Computed values

According to CCSD(T)//ωB97X-D3(BJ), TiBr4 + SiH2Cl2 → TiHBr3 + SiHBrCl2 (gas-phase ligand exchange) (remark: not checked against measurements; part of the path wasn't followed, so the barrier may be higher; its basis overbinds saddles with such heavy atoms, so the barrier is probably too low) has an enthalpy of the singlet transition state relative to the separated reactants at 298 K of 111.0 kJ/mol.